Computed values

Q: What does WC give for WCrPN (P3m1, no. 156) (remark: doubtful: it includes the strain energy of another functional's geometry)?
A: The energy of mixing from WCrN2 and WCrP2 in the P3m1 structure is 143.5 meV/atom.